Simulation summary

Compound & Case & Method & Remark & Result \\
\hline
pristine W(110) & reaction [S]* + MoCl5 → Cl* + [S]MoCl4* at a full inhibitor layer of benzenethiol (bound by PhSH → C6H5* + S* + ½ H2; 2.0 per nm²), surface cell area 1.48 nm², p = 10 Pa & transition-state theory on rev-vdW-DF2//r2SCAN+rVV10 & not checked against measurements; from a constrained structure, not a true saddle; with estimated vibrations & E$_a$(from adsorbed state, 400 °C) in the Arrhenius rate law 0.83 eV; log10(k/s⁻¹) from the adsorbed state at 400 °C 7.0; log10 of the back-reaction rate constant in s⁻¹ at 400 °C 6.6; log10 of the gross forward rate per site in s⁻¹ at 400 °C, not corrected for the reverse reaction 4.1 \\
the reaction cyclo[CCCHCHCH]* → CCHCHCHC* on Ru/Si-terminated CsCl-type RuSi(110) & - & r2SCAN+rVV10//rev-vdW-DF2 & the same calculation in rev-vdW-DF2 missed its lab check & E$_{TS}$ − E$_{IS}$, with the adsorbed reactant as initial state 0.88 eV \\
an O vacancy with added N near the interface of amorphous Al2O3 on amorphous InGaZnO4 & 2.0 Å into the amorphous Al2O3 from interface 1 & HISS & one site in one model; includes a wider rearrangement of the stack; not checked against measurements & energy required to remove the N atom to a free neutral atom at fixed defect charge +1 4.11 eV; energy required to remove the N atom to a free neutral atom at fixed defect charge 0 4.64 eV \\
Au_4 cluster on TiN(111) with O at 100% of the next-layer N sites & lowest-energy geometry found, no chemical reaction with the support & r2SCAN+rVV10 & this method missed its lab check; rests on an intact structure that is metastable against reacting with the surface; an idealized termination & E$_b$ = [n E$_{adatom}$/slab − E$_{cluster}$/slab − (n − 1) E$_{slab}$]/n 1.54 eV; single-atom removal energy, referenced to an isolated adatom on the surface 1.71 eV; formation energy per atom relative to the bulk metal 1.68 eV; average energy per atom needed to remove all atoms of the cluster from the surface to vacuum as free atoms 2.14 eV; reaction energy for dissociation into adsorbed fragments of 2 and 2 atoms 1.57 eV \\
α-cristobalite SiO$_2$(101) with 4.9 single Si-OH groups per nm² & reaction O-Mg(C5H5)* + H2O → O-Mg(OH)* + CpH (co-reactant's ligand exchange; following O-H* + MgCp2 → O-Mg(C5H5)* + CpH; the grafted Mg is bonded to one O and one OH of the surface), 1.63 nm² surface cell & transition-state theory on HSE06-D3(BJ)//r2SCAN+rVV10 & r2SCAN+rVV10 missed its lab check on barriers; the products lie above the transition state & log10 k$_{ads}$→TS (k in s⁻¹) at 400 °C 8.4 \\
gas-phase reaction cyclo[C(C(CH2)(CH3))CHCHC(CH3)CHCH] → cyclo[C(C(CH2)2)CHCHC(CH3)CHCH] + H & - & CCSD(T)//PBE0-D3(BJ) & the program warned about an electronic state & ΔH_298K of reaction 375.4 kJ mol⁻¹ \\
titanium-doped HfO$_2$ in the polar Pca2_1 phase, Ti on 25% of cation sites & unstressed, one Hf$_{24}$Ti$_8$O$_{64}$ special quasi-random structure, single-domain, long axis labelled 1, positive 3 along the polarization relative to the fluorite parent phase & r2SCAN+rVV10 & not checked against measurements & stiffness coefficient C11 268 GPa; stiffness coefficient C22 387 GPa; stiffness coefficient C33 383 GPa; stiffness coefficient C23 113 GPa; stiffness coefficient C13 58 GPa; stiffness coefficient C12 90 GPa \\
amorphous form of InGaZnO$_4$ & In atom (bonded to 6 O; 3.88 Å from the defect) at an O vacancy holding one H (charge +1; as H on metal; the missing O was bonded to 1 In, 1 Ga and 1 Zn; nearest metals Zn at 2.0 Å, Ga at 2.0 Å, In at 2.5 Å, Ga at 2.7 Å and Ga at 3.1 Å) & LAK on r2SCAN geometries & such values missed their lab check, which had only other elements; a learned potential made the glass & ¹¹⁵In NQCC (C_Q) -96 MHz \\